DFT results

formula  space group  case  functional  density of states within about 0.4 eV of the Fermi level [states/eV per atom]
Al₂RuCu  P4/mmm  superlattice, 1/1 stacking  PBEsol  0.302